DFT results

* PdAg5 in #65, +1.6% equibiaxial strain in (100): r2SCAN (remark: without LO-TO splitting) highest zone-center phonon 167 cm-1
* RbPbIrH6 in #156: r2SCAN lattice constant a 5.137 Å, lattice constant c 5.651 Å, density 6.313 g/cm³, mean distance to the nearest neighbour 1.884 Å